Task: estimate the HSE06 + SOC result for the interface of InP with In₀.₂₅Al₀.₆₂₅Ga₀.₁₂₅As, coherently strained to (110)-oriented InP.
Answer: conduction band lineup (second layer measured from the first layer) 0.294 eV, valence band lineup (first layer measured from the second layer) -0.205 eV, computed band gap Eg of the first layer 1.384 eV and computed band gap Eg of the second layer 1.473 eV

Task: estimate the r²SCAN+rVV10 result for a rhombohedral RbLuO₂(101̄4)/tetragonal BaTiO₃(210) stack.
Answer: work of separation 1.30 J/m², shortest nearest-neighbour distance across the interface 1.84 Å and interface dipole -1.45 eV

Q: What does DFT-r2SCAN give for the Si(001)/C₄₉-TiSi₂ interface, with segregated Y?
A: The interfacial energy σ is 1.13 J/m².

Task: estimate the r²SCAN+rVV10 with HSE06 band edges result for hexagonal ZnS(101̄0) [4H polytype]/tetragonal PbTiO₃(100).
Answer: valence band lineup (film measured from the substrate) 0.52 eV and conduction band lineup (film measured from the substrate) 1.10 eV

Task: estimate the HSE06 + SOC result for the interface of Al₀.₈₇₅Ga₀.₁₂₅P₀.₁₈₇₅Sb₀.₈₁₂₅ with In₀.₁₈₇₅Al₀.₄₃₇₅Ga₀.₃₇₅Sb, coherently strained to (001)-oriented AlSb.
Answer: conduction band lineup (second layer measured from the first layer) 0.120 eV, valence band lineup (first layer measured from the second layer) -0.260 eV, computed band gap Eg of the first layer 1.166 eV and computed band gap Eg of the second layer 1.026 eV

Q: What does DFT-r2SCAN give for Se incorporated on the P sublattice at the In₀.₅Al₀.₅P-on-In₀.₅Ga₀.₅P(001) interface (0.78×10¹⁴/cm²)?
A: The dopant energy at the interface relative to that in bulk In₀.₅Ga₀.₅P is 0.07 eV and the dopant energy at the interface relative to that in bulk In₀.₅Al₀.₅P is -0.02 eV.

Task: estimate the r²SCAN+rVV10 result for R-3 Ba2BiSbO6(0001) on P-3m1 HfS2(0001).
Answer: work of separation 0.31 J/m², shortest nearest-neighbour distance across the interface 3.23 Å and interface dipole -1.12 eV

Q: What does DFT-HSE06 give for substitutional S on the Si site at the C49-TiSi₂(021)/Si(110) interface (1.19×10¹⁴/cm²) (remark: another sort of site lies lower; the contact is strongly strained; an idealized interface; the same calculation in r2SCAN failed its lab check)?
A: The relative energy when substituting for Si in the bulk-like region of Si (main interface site = 0) is 2.40 eV, the solute energy relative to the main interface site (Si site, third atomic layer on the Si side) is 1.38 eV, the energy on the substitutional site in the first atomic layer of Si relative to the main interface site is 0.02 eV, the energy of an interstitial at the interface relative to the main interface site is -1.09 eV, the relative energy of the impurity replacing Si in the fourth C49-TiSi₂ atomic layer, with respect to the main interface site is 0.00 eV and the substitutional impurity energy on the Si site in bulk C49-TiSi₂, relative to the main interface site is 1.34 eV.

Q: What does DFT-r2SCAN give for Er₃Si₅(0001)/Si(111), O interstitial at the interface (0.65×10¹⁴/cm²) (remark: another sort of site lies lower; an idealized interface; this method failed its lab check)?
A: The interfacial segregation energy (Si bulk reference) is -1.85 eV, the dopant energy at the interface relative to that in bulk Er₃Si₅ is -1.18 eV and the Schottky barrier height change for electrons relative to the clean interface is 0.03 eV.

Q: What does r²SCAN+rVV10 with HSE06 band edges give for F-43m InAs(110) on Imma SiB3(010)?
A: The valence band lineup (film measured from the substrate) is 0.47 eV and the conduction band lineup (film measured from the substrate) is -1.42 eV.

Task: estimate the r²SCAN+rVV10 result for V-terminated V₃Si(001) with an Ag(111) overlayer.
Answer: work of separation 2.31 J/m², effective work of adhesion min(W_sep, 2γ_metal) 2.31 J/m², angle of contact 30 degrees and equilibrium interfacial distance d0 1.74 Å

Task: estimate the r²SCAN+rVV10 result for a hexagonal Mo₂GaC(0001)/rocksaline MgMoN₂(101̄0) stack.
Answer: shortest nearest-neighbour distance across the interface 2.31 Å and interface dipole 1.23 eV

Q: What does r²SCAN+rVV10 with HSE06 band edges give for Fm-3m LaH2(110) on Ia-3 Sc2O3(110) (remark: this method failed a lab check: a barrier's change between two metals on one substrate)?
A: The electron barrier height is 1.04 eV and the hole barrier height is 4.65 eV.

Q: What does DFT-r2SCAN give for InSi/HfO₂ (remark: a learned potential made the glass; this method failed a lab check: effective work function on HfO₂)?
A: The gate electrode EWF is 4.046 eV.

Q: What does DFT-r2SCAN give for the Si(001)/YSi interface, with segregated Al?
A: The interfacial energy σ is 0.82 J/m².

Q: What does r²SCAN+rVV10 give for a CsCl-type NdCd(100)/hexagonal Co(101̄0) stack?
A: The work of separation is 3.38 J/m², the shortest nearest-neighbour distance across the interface is 2.78 Å and the V_CPD is -1.92 eV.